Computed values

Calculations on L12 ScIn$_{3}$ with WC yield an average DOS within approximately ±0.2 eV of the Fermi level of 0.477 states/eV per atom. Calculations on hcp Cd (space group P63/mmc) (+3% shear strain between [0001] and [11-20]) with PBEsol yield an average DOS within approximately ±0.2 eV of the Fermi level of 0.242 states/eV per atom, a mean carrier speed at the Fermi energy of 13.02 10⁵ m/s, a Drude plasma energy ħω_p averaged over directions of 8.095 eV, an orientationally averaged ρλ figure of merit of 11.23 10⁻¹⁶ Ω m², an elastic strain energy of 0.711 meV atom⁻¹ and a shear component of the stress tensor of 0.358 GPa.